Formula & Space group & System & Theory & Remark & Result \\
\hline
tetragonal Ru$_2$Si$_2$Y & I4/mmm & - & r²SCAN + Boltzmann transport & this method missed its lab check & ρ$_a$(373 K), phonon-limited 24.2 μΩ cm; ρ$_{ph}$ along the c axis at 373 K 14.5 μΩ cm; direction-averaged phonon-limited resistivity at 373 K 19.8 μΩ cm \\
Ir(111), with a quarter layer of O in fcc hollows (2×2) & - & O atom (bonded to H and C, and to Ir of the surface; donating an H bond to O) of intact adsorbed iPrOH, coverage 0.98 per nm² & r²SCAN+rVV10 & - & O-H bond distance 0.97 Å; O-C bond distance 1.47 Å; interatomic distance of the O-Ir bond (adsorbate to substrate) 2.18 Å; H···acceptor distance of the hydrogen bond donated to O 2.22 Å; vertical offset Δz from the highest non-H atom of the pre-adsorption surface 0.9 Å \\